Computed values

When a surface Si atom (bonded to H and 2 Si, and to C of the adsorbate; 1.4 Å below the adsorbate-free surface's top heavy atom) beside reacted CO2 (inserted into a surface Si-Si bond) on (OH + H)/Si(100)-(2×1) (one pair per dimer, all OH on one side of the row) (areal coverage of 0.85 per square nanometer) is calculated with HSE06 ΔSCF on r2SCAN+rVV10 geometries (remark: other products may be lower), the core-level Si 2p3/2 binding energy (from the vacuum level of the adsorbate-free surface, calibrated to one measured line) is 104.33 eV and the core-level Si 2p3/2 binding-energy shift (relative to the substrate's own line) is 0.64 eV. When a surface Si atom (bonded to 4 O, and to O of the adsorbate; 3.2 Å below the adsorbate-free surface's top heavy atom) beside intact adsorbed AlMe2(OiPr) on a-SiO2 with CH3 bonded to surface Si at 4.1 groups/nm² (areal coverage of 0.69 per square nanometer) is calculated with r2SCAN ΔSCF on r2SCAN+rVV10 geometries (remark: its lab check passed, but had no case like this; one small patch, and a learned potential made the glass), the core-level Si 2p3/2 binding energy (from the vacuum level of the adsorbate-free surface, calibrated to one measured line) is 108.40 eV, the core-level Si 2p3/2 binding-energy shift (relative to the substrate's own line) is 0.31 eV, the initial-state part of the Si 2p3/2 shift (relative to the substrate's own line) is 0.54 eV and the final-state (screening) part of the Si 2p3/2 shift (relative to the substrate's own line) is -0.23 eV. When a surface Si atom (bonded to 4 Ni and Si, and to Cl of the adsorbate; 0.1 Å above the adsorbate-free surface's top heavy atom) beside reacted SiHCl3 (split into Cl2HSi (on Ni and Si) and Cl (on Si)) on clean NiSi(010) (Pnma setting, b the shortest axis) (areal coverage of 0.89 per square nanometer) is calculated with r2SCAN ΔSCF on r2SCAN+rVV10 geometries (remark: its lab check passed, but had no case like this; the thin slab distorts; the surface is metastable, as it has a lower form; other products may be lower), the core-level Si 2p3/2 binding energy (from the Fermi level, calibrated to one measured line) is 99.87 eV, the core-level Si 2p3/2 binding-energy shift (relative to the substrate's own line) is 0.31 eV, the initial-state part of the Si 2p3/2 shift (relative to the substrate's own line) is 0.22 eV and the final-state (screening) part of the Si 2p3/2 shift (relative to the substrate's own line) is 0.09 eV. We ran r2SCAN ΔSCF on r2SCAN+rVV10 geometries on a Si atom (bonded to 2 Cl, and to N of the surface) of intact adsorbed SiCl2 on β-Si3N4 (0001) with surface densities of 6.0 nm⁻² for NH2 and 6.0 nm⁻² for NH (areal coverage of 0.67 per square nanometer) (remark: its lab check passed, but had no case like this; at best metastable, as a reacted form is lower) and found that its core-level Si 2p3/2 binding energy (from the vacuum level of the adsorbate-free surface, calibrated to one measured line) is 105.24 eV, its core-level Si 2p3/2 binding-energy shift (relative to the substrate's own line) is 0.57 eV, its initial-state part of the Si 2p3/2 shift (relative to the substrate's own line) is 0.25 eV and its final-state (screening) part of the Si 2p3/2 shift (relative to the substrate's own line) is 0.32 eV. When a surface Si atom (bonded to 3 Co and Si, and to N of the adsorbate; 1.4 Å below the adsorbate-free surface's top heavy atom) beside adsorbed atomic N on pristine CoSi2(111) terminated by a complete Si–Co–Si triple layer (areal coverage of 0.91 per square nanometer) is calculated with PBEsol ΔSCF on r2SCAN+rVV10 geometries (remark: its lab check passed, but had no case like this; a bond of the surface opens), the core-level Si 2p3/2 binding energy (from the Fermi level, calibrated to one measured line) is 99.89 eV and the core-level Si 2p3/2 binding-energy shift (relative to the substrate's own line) is 0.32 eV. When a Si atom (bonded to 3 H and N, and to Ru of the surface) of intact adsorbed SiH3(NiPr2) on (2×2)-O/Ru(0001) (0.25 ML, hcp hollow) (areal coverage of 0.99 per square nanometer) is calculated with RPBE ΔSCF on r2SCAN+rVV10 geometries (remark: its lab check passed, but had no case like this; at best metastable, as a reacted form is lower), the core-level Si 2p3/2 binding energy (from the Fermi level, calibrated to one measured line) is 100.55 eV. When a surface Si atom (bonded to H, Si and 4 Ti; level with the adsorbate-free surface's top heavy atom) beside reacted AsH3 (split into AsH2 (on Si and Ti) and H (on Si and Ti)) on bare C54-TiSi2(001) (coverage 0.64 per nm²) is calculated with RPBE ΔSCF on r2SCAN+rVV10 geometries (remark: its lab check passed, but had no case like this; the thin slab distorts; the surface is metastable, as it has a lower form; other products may be lower), the core-level Si 2p3/2 binding energy (from the Fermi level, calibrated to one measured line) is 99.52 eV and the core-level Si 2p3/2 binding-energy shift (relative to the substrate's own line) is 0.44 eV. When a Si atom (bonded to 3 Cl and Si) of intact adsorbed Si2Cl6 on hydroxylated monoclinic HfO2(-111), with 2.3 terminal OH and 2.3 bridging OH per nm² (coverage 0.76 per nm²) is calculated with r2SCAN ΔSCF on r2SCAN+rVV10 geometries (remark: its lab check passed, but had no case like this; partly dissociated, with a bond stretched by over 18%; at best metastable, as a reacted form is lower), the core-level Si 2p3/2 binding energy (from the vacuum level of the adsorbate-free surface, calibrated to one measured line) is 107.11 eV. When a Si atom (bonded to 3 H and N) of intact adsorbed SiH3(NMe2) on clean (110) surface of RuAl (areal coverage of 1.00 per square nanometer) is calculated with PBEsol ΔSCF on r2SCAN+rVV10 geometries (remark: its lab check passed, but had no case like this; at best metastable, as a reacted form is lower), the core-level Si 2p3/2 binding energy (from the Fermi level, calibrated to one measured line) is 101.11 eV. We ran PBEsol ΔSCF on r2SCAN+rVV10 geometries on a Si atom (in F3Si; bonded to 3 F, and to W of the surface) of reacted SiF4 (split into F3Si (on W) and F (on W)) on bare W(110) (coverage 0.88 per nm²) (remark: its lab check passed, but had no case like this; other products may be lower) and found that its core-level Si 2p3/2 binding energy (from the Fermi level, calibrated to one measured line) is 101.72 eV. We ran r2SCAN ΔSCF on r2SCAN+rVV10 geometries on a Si atom (in SiH2; bonded to 2 H, and to 2 O of the surface) of the adsorbed product of the step O-H* + O-SiH3* → (O)2SiH2* + H2 (earlier: SiH3(NiPr2) binds at O-H and loses NiPr2 as HNiPr2) on non-crystalline InGaZnO4 carrying 6.9 OH per nm² of surface (areal coverage of 0.86 per square nanometer) (remark: its lab check passed, but had no case like this; one small patch, and a learned potential made the glass; the surface is metastable, as it has a lower form; the product may have lower forms) and found that its core-level Si 2p3/2 binding energy (from the vacuum level of the adsorbate-free surface, calibrated to one measured line) is 106.04 eV. When a surface Si atom (bonded to 2 Ge, and to 2 F of the adsorbate; level with the adsorbate-free surface's top heavy atom) beside reacted F2 (split into 2 × F (on Si)) on Si0.5Ge0.5(100)-(2×1) slab whose dimer atoms each carry one H (areal coverage of 0.82 per square nanometer) is calculated with r2SCAN ΔSCF on r2SCAN+rVV10 geometries (remark: one random arrangement of the alloy; other products may be lower), the core-level Si 2p3/2 binding energy (from the vacuum level of the adsorbate-free surface, calibrated to one measured line) is 106.19 eV, the core-level Si 2p3/2 binding-energy shift (relative to the substrate's own line) is 2.23 eV, the initial-state part of the Si 2p3/2 shift (relative to the substrate's own line) is 1.36 eV and the final-state (screening) part of the Si 2p3/2 shift (relative to the substrate's own line) is 0.87 eV. When a Si atom (bonded to 3 H and N, and to N of the surface) of intact adsorbed trisilylamine on clean (100) surface of TiN (areal coverage of 0.86 per square nanometer) is calculated with RPBE ΔSCF on r2SCAN+rVV10 geometries (remark: its lab check passed, but had no case like this; at best metastable, as a reacted form is lower), the core-level Si 2p3/2 binding energy (from the Fermi level, calibrated to one measured line) is 101.70 eV.